Computed values

| compound | space group | method | net moment [μB/atom] |
|---|---|---|---|
| MnRh3Pt12 | P4/mmm | r2SCAN meta-GGA | 0.02 |
| Au2Cl13 | P-1 | r²SCAN+rVV10 | 0.07 |
| NiPd2Pt | P4/mmm | r2SCAN meta-GGA | 0.47 |
| Ba2InUO6 | I4/m | r²SCAN+U | 0.00 |